[HSE06 hybrid DFT] rhombohedral LaAlO3 in R-3c, No. 167, hafnium incorporated on the aluminum sublattice paired with hafnium incorporated on the aluminum sublattice (Hf_Al–Hf_Al) (remark: the host may rearrange around Hf_Al–Hf_Al(-1); the host may rearrange around Hf_Al–Hf_Al(-2); at or just beyond a band edge in HSE06): transition level above valence band (-1/-2) = 5.49 eV, transition level below conduction band (-1/-2) = -0.02 eV